Simulation summary

Bi2Al2Se5 (P-3m1, No. 164), on the lattice of In2Bi2Se5 by r²SCAN+rVV10 -> nearest-neighbor distance averaged over all atoms 2.803 Å, ⟨dNN⟩ (Al site, 6-fold coordination) 2.786 Å
LiLuS2 (R-3m), -4.5% biaxial strain in the (0001) plane, other dimensions held by HSE06 -> nearest-neighbor distance averaged over all atoms 2.599 Å, minimum first-shell distance around Lu 2.628 Å, first-shell Lu bond distance (max.) 2.628 Å